amorphous-phase InGaZnO4, O atom (bonded to 1 In and 2 Ga; 1.95 Å from the defect) at interstitial H (charge -1; as a hydroxyl; nearest metals Zn at 2.4 Å, Zn at 2.5 Å, Ga at 2.5 Å, Ga at 2.5 Å and In at 2.8 Å)
functional: LAK on r2SCAN geometries
remark: such values missed their lab check; a learned potential made the glass; metals trap two of the electrons, and in HSE06 such forms are almost never as stable as charge +1
quadrupole coupling C_Q of ¹⁷O: 4.42 MHz